Calculated properties

Crystal; Case; Theory; Remark; Result
InGaZnO4 in the R3m structure with 25% Ge occupancy of the In positions (dopant density 3.1×10²¹ cm⁻³); crystal with separate Ga and Zn layers, neutral dopants in a periodic supercell, undoped r2SCAN lattice parameters, without SOC; HSE06 on r2SCAN geometries; not checked against measurements; Fermi level above the conduction band edge 2.123 eV
3C-SiC (F-43m) at a substitutional Te doping level of 7.6×10²⁰/cm³ (1.56% of Si sites); neutral dopants on a regular lattice, r2SCAN cell of the dopant-free crystal, SOC off; TASK on r2SCAN geometries; not checked against measurements; "Fermi level above the conduction band edge (undoped host with as many electrons in rigid bands) 0.688 eV; density of states at the Fermi level (undoped host with as many electrons in rigid bands) 3.7e+21 per eV per cm³"
ZnO (P63mc) with Sc on 2.78% of the Zn sites (1.2×10²¹ cm⁻³); periodic array of neutral dopants, at the undoped r2SCAN lattice, no spin-orbit coupling; HSE06 on r2SCAN geometries; not checked against measurements; Fermi level above the conduction band edge 1.185 eV
zinc-blende SiC (3C, F-43m) with 3.12% As substitution on the C sublattice (1.5×10²¹ dopants/cm³); neutral dopants on a regular lattice, r2SCAN cell of the dopant-free crystal, SOC off; HSE06 on r2SCAN geometries; not checked against measurements; Fermi level above the conduction band edge (undoped host with as many electrons in jellium) 0.668 eV
GaAs (F-43m) with Te replacing 1.56% of the As atoms (3.4×10²⁰ cm⁻³); neutral dopants on a regular lattice, r2SCAN cell of the dopant-free crystal, SOC off; r2SCAN meta-GGA; not checked against measurements; "Fermi level above the conduction band edge (undoped host with as many electrons in rigid bands) 0.624 eV; density of states at the Fermi level (undoped host with as many electrons in rigid bands) 2.4e+21 per eV per cm³"
SiGe (F-43m) with Bi replacing 3.7% of the Si atoms (8.7×10²⁰ cm⁻³); ordered alloy, neutral dopants in a periodic supercell, undoped r2SCAN lattice parameters, without SOC; TASK on r2SCAN geometries; not checked against measurements; Fermi level above the conduction band edge (undoped host with as many electrons in jellium) 0.263 eV
zinc-blende SiC (3C, F-43m) with 6.25% N substitution on the C sublattice (3.0×10²¹ dopants/cm³); neutral dopants on a regular lattice, r2SCAN cell of the dopant-free crystal, SOC off; TASK on r2SCAN geometries; not checked against measurements; Fermi level above the conduction band edge (undoped host with as many electrons in jellium) 1.040 eV
arsenic-doped 4H-SiC (P6_3mc) containing 1.0×10²¹ cm⁻³ of substitutional As_C (2.08% of that sublattice); ordered array of neutral impurities on hexagonal (h) sites, 4 nearest-neighbor Si, pure host's r2SCAN lattice, local symmetry 3m, spin-orbit coupling neglected; LAK on r2SCAN geometries; "not checked against measurements; another form is close in energy, and other methods may prefer it"; Fermi level above the conduction band edge (undoped host with as many electrons in jellium) 0.326 eV
InGaZnO4 in the R3m structure with 25% Si occupancy of the Ga positions (dopant density 3.1×10²¹ cm⁻³); crystal with separate Ga and Zn layers, neutral dopants in a periodic supercell, undoped r2SCAN lattice parameters, without SOC; HSE06 on r2SCAN geometries; "not checked against measurements; the Fermi level is uncertain"; Fermi level above the conduction band edge 2.002 eV
3C-SiC (F-43m) at a substitutional Te doping level of 7.6×10²⁰/cm³ (1.56% of C sites); neutral dopants on a regular lattice, r2SCAN cell of the dopant-free crystal, SOC off; LAK on r2SCAN geometries; not checked against measurements; "Fermi level above the conduction band edge (undoped host with as many electrons in rigid bands) 0.627 eV; density of states at the Fermi level (undoped host with as many electrons in rigid bands) 4e+21 per eV per cm³"